DFT results

monoclinic AgZn2AlSe4 (space group No. 6); HSE06 hybrid DFT; calculated band-gap energy 1.1 eV
wolframite indium niobate, (001)-oriented surface, 5.1 Å film; DFT (PBEsol); calculated band-gap energy 2.7 eV